Calculated properties

r²SCAN predicts that RbPtTeO₆ (P312) has a g(E<sub>F</sub>) of 0.11 per eV per atom. r2SCAN+rVV10 predicts that ZrSnPo (P4/nmm) has a g(E<sub>F</sub>) of 0.18 per eV per atom. r²SCAN gives CaCuAl<sub>6</sub> (P4/mmm) a g(E<sub>F</sub>) of 0.18 per eV per atom. r²SCAN predicts that Ba<sub>2</sub>Ag<sub>5</sub>Ge<sub>3</sub> (P-4m2) has a g(E<sub>F</sub>) of 0.35 per eV per atom. r²SCAN gives TmFe₆Ga₆ (Immm) a g(E<sub>F</sub>) of 0.39 per eV per atom. r²SCAN gives TiV<sub>2</sub>W (Fm-3m) a g(E<sub>F</sub>) of 0.93 per eV per atom. r²SCAN predicts that Ca<sub>4</sub>Ir<sub>2</sub>Zn<sub>3</sub> (C2/m) has a g(E<sub>F</sub>) of 0.45 per eV per atom. r²SCAN predicts that Ca<sub>5</sub>Ni<sub>17</sub>Ge<sub>8</sub> (Amm2) has a g(E<sub>F</sub>) of 0.54 per eV per atom.